Simulation summary

## Ga2CS (P3m1)
PBE0 results
calculated lowest direct bandgap: 3.051 eV

## Al2TaVO8 (Cm)
DFT (PBEsol) results
mean V-site bond distance (CN = 6): 1.939 Å